Calculated properties

PBE0-D3(BJ) gives the gas-phase reaction HfBr → Hf + Br (remark: spin-orbit coupling is treated only roughly) a r(Hf-Br), leaving ligand, reactant geometry of 2.442 Å, a Wiberg-Mayer bond order to the leaving group (total) of 1.25, a relaxed stretching force constant of the bond being broken of 203 N/m, a Bader fragment charge of the leaving ligand before dissociation of -0.61 e and a bond snapping energy (electronic, unrelaxed fragments) of 427 kJ/mol.